Computed values

We ran LAK on HgRu2P (Cmcm) and found that its density of states within about 0.2 eV of the Fermi level is 0.715 states/eV per atom. When NiCu (Pm-3m) is calculated with optB86b-vdW, the energy of formation is 0.08 eV per atom.